DFT results

[PBE] monoclinic Y2Lu2SO5 in C2: YLuO3–YLuS3 mixing energy (R32 endmembers as reference) = 78.72 meV atom⁻¹